{"formula": "Sr2ZnO3 (001) surface", "sg": "C2/c", "case": "5.9 Å film", "xc": "hybrid DFT (HSE06)", "specific surface energy [J/m2]": 1.0}
{"formula": "Cu2CdGeSe4", "sg": "Pmn21", "case": "(010) surface, 13.7 Å film", "xc": "hybrid DFT (HSE06)", "specific surface energy [J/m2]": 0.5}
{"formula": "HgTl", "sg": "Pm-3m", "case": "(110) surface, 5.3 Å film", "xc": "DFT (r2SCAN)", "specific surface energy [J/m2]": 0.3}
{"formula": "Ga2Al2P3As (11-20) surface", "sg": "P3m1", "case": "9.7 Å film", "xc": "PET-OMAD-S (machine-learned potential)", "specific surface energy [J/m2]": 0.8}
{"formula": "CaNi2Cu4 (101) surface", "sg": "I4/mmm", "case": "7.6 Å film", "xc": "DFT (PBEsol)", "specific surface energy [J/m2]": 1.8}
{"formula": "IrPt8 (001) surface", "sg": "I4/mmm", "case": "7.8 Å film", "xc": "r²SCAN+SOC", "remark": "doubtful: it includes the strain energy of another functional's geometry", "specific surface energy [J/m2]": 2.1}
{"formula": "WMo", "sg": "Fd-3m", "case": "(111) surface, 3.6 Å film", "xc": "hybrid DFT (HSE06)", "remark": "doubtful: it includes the strain energy of another functional's geometry", "specific surface energy [J/m2]": 3.9}
{"formula": "NaCl-type thorium nitride (001) surface", "case": "7.7 Å film", "xc": "hybrid DFT (HSE06)", "remark": "doubtful: it includes the strain energy of another functional's geometry", "specific surface energy [J/m2]": 1.3}